Simulation summary

Calculations on Ti6RuSi11 (P1, No. 1) (close dopant pair) with r2SCAN+D3(BJ)-ATM (remark: doubtful) yield an interaction energy of the pair (negative for attraction) of -0.385 eV.
With GGA-PBEsol, we obtain for a Re-for-Ta substitution (ReTa) (3-fold site) in Ba5Ta4O15 (P-3m1, No. 164) (substitution level 1/4) a substitution energy of 5.4 eV.
Calculations on Mn3Pt12Ga (P4/mmm) with MACE-MPA-0 (machine-learned potential) yield a shear modulus (Hill average) of 81.23 GPa, a Young's modulus (Hill average) of 217.8 GPa, an elastic constant C11 of 306.1 GPa, an elastic constant C12 of 190.0 GPa, an elastic constant C13 of 189.6 GPa and an elastic constant C33 of 301.3 GPa.
Calculations on a Hf-for-vanadium substitution (Hf_V) in TiAl3-type VPt3 (substitution level 1/9) with r²SCAN yield a density of states within about 0.4 eV of the Fermi level of 0.843 states/eV per atom, a spin polarisation near the Fermi level of 36.02 %, a net spin moment of the cell of 8.53 μB and a largest spin moment on one atom of 1.351 μB.
With GGA-PBEsol, we obtain for an Ag-for-Hg substitution (AgHg) in HgZn2S2Se (P3m1, No. 156) (substitution level 1/4) (remark: doubtful: the moment doesn't fit the electron count, so bands are partly filled on this k-mesh) a calculated widest gap near the Fermi level of 0.561 eV and a calculated gap between filled and empty levels of 0.000 eV.
Calculations on an In-for-Hg substitution (InHg) in Cu2HgGeS3Se (Cm, No. 8) (substitution level 1/4) with r²SCAN (remark: doubtful) yield a net spin moment of the cell of 0.167 μB and a largest spin moment on one atom of 0.022 μB.
Calculations on Ti8PbO9 (R3m) (close pair) with r2SCAN+SOC (remark: doubtful: it includes the strain energy of another functional's geometry) yield an interaction energy of the pair (negative for attraction) of 0.067 eV.
With DFT-LDA, we obtain for the (100) surface of CdHg4Se3Te2 (Imm2) (6.7 Å film) an ionization potential of 5.3 eV.
Calculations on the (010) surface plane of MgIrP (P2_1/c, No. 14) (10.3 Å thick layer) with DFT-LDA (remark: doubtful: it includes the strain energy of another functional's geometry) yield a surface energy of 1.8 J/m2.
With rVV10, we obtain for neutral H in an interstitial position (H_i) in MnGeCl4 (C2/m, No. 12) (36-site supercell) a calculated widest gap near the Fermi level of 1.518 eV and a calculated gap between filled and empty levels of 0.000 eV.
With HSE, we obtain for the (001) surface plane of LaBrI2 (P2_1/m, No. 11) (7.5 Å thick layer) an ionization potential of 7.2 eV.
Calculations on Pd11PtAl4 (Amm2, No. 38) with WC (remark: doubtful: it includes the strain energy of another functional's geometry) yield an energy of mixing from Pt3Al and Pd3Al in the P4/mbm structure of -3.014 meV/atom.